{"compound": "a-In–Ga–Zn–O with cation ratio In:Ga:Zn = 10:1:1", "system": "O atom (bonded to 3 In and 1 Zn; 2.78 Å from the defect) at an O vacancy (charge +2; the missing O was bonded to 2 In and 1 Zn; nearest metals Zn at 1.7 Å, In at 2.5 Å, In at 2.6 Å, In at 3.4 Å and In at 3.5 Å)", "method": "HSE06 on r2SCAN geometries", "remark": "such values missed their lab check; a learned potential made the glass", "¹⁷O quadrupole coupling C_Q (eQV_zz/h) [MHz]": -3.11}
{"compound": "cubic hafnium monocarbide", "space_group": "Fm-3m, cubic", "system": "pure shear stress on the (111) plane in the [11-2] direction", "method": "r2SCAN", "remark": "not checked against measurements; approximate; only a few wavevectors were tested", "critical true stress σ_c (phonon instability occurs first) [GPa]": 34.7, "γ_eng at first instability [%]": 17.5}
{"compound": "Ga dangling bond with N_3 back-bonding and an added Cl, near the SiO2-on-GaN(1-100) interface", "system": "located in GaN, interface 1 at a distance of 0.6 Å", "method": "TASK", "remark": "one site in one model; one charge is only metastable; a lower structure may be missing; the passivant also bonds to other atoms; its depth differs with its charge; the same calculation in HSE06 missed its lab check", "E_t − E_v (+2/+1), GaN [eV]": -0.29, "E_t − E_v (+2/0), GaN [eV]": -0.35}
{"compound": "Al(CH3)2Cl* → Al(CH3)2* + Cl* on Al-precovered Al/Co-terminated CoAl(110) (14.3 Al/nm²)", "system": "surface cell area 0.91 nm²", "method": "RPBE//rev-vdW-DF2", "remark": "it may split as it lands; further bonds break past the saddle", "energy barrier for the surface reaction from the adsorbed initial state [eV]": 0.17}
{"compound": "clean rutile GeO2(110) surface", "system": "etch step CF3I(g) → CF3 (on 1 O) + I (on 1 Ge) (CF3I breaking its C-I bond), 1.07 nm² surface cell", "method": "r2SCAN+rVV10", "remark": "sensitive to the slab's thickness", "zero-point contribution to the activation barrier measured from the adsorbed reactant [eV]": -0.01, "ZPE correction to E_TS (referenced to the separated reactants) [eV]": 0.00, "ZPE correction to the reactant adsorption energy [eV]": 0.02, "ΔZPE of reaction, from isolated reactants to product [eV]": 0.05}
{"compound": "the gas-phase dissociation PMe2(SiMe3) → PMe2 + SiMe3", "method": "r2SCAN-D4//ωB97X-D3(BJ)", "remark": "not checked against measurements", "bond cleavage energy at 0 K [eV]": 2.82}
{"compound": "12.8 Br atoms nm⁻² on initially bare CoSi2(111) ending in a Si-Co-Si trilayer", "system": "removal of one surface atom as CoBr3(g), 1.10 nm² surface cell", "method": "r2SCAN+rVV10", "remark": "not checked against measurements; a rebuilt layer, which a real surface needn't reach; an upper bound", "minimum removal energy over the sites sampled, any ligands coming from the surface [eV]": 4.78}
{"compound": "CH3CH(CH3)NCCH3 adsorbed on Al/Cu-terminated η2-CuAl(001) (axes b < c < a)", "method": "rev-vdW-DF2", "remark": "this method missed its lab check", "formation energy referenced to gas-phase CH4, NH3 and H2 [eV]": 3.10}